formula & symmetry & system & method & remark & calculated widest gap near the Fermi level [eV] \\
\hline
rhombohedral Na$_3$VO$_3$S & R3c, rhombohedral & Cl$_\text{S}$ defect, substitution level 1/4 & CAM-B3LYP & doubtful & 5.457 \\